First-principles data

- BaPaOsIr (space group Pmmn): DFT-r2SCAN V/N 26.0 Å³ per atom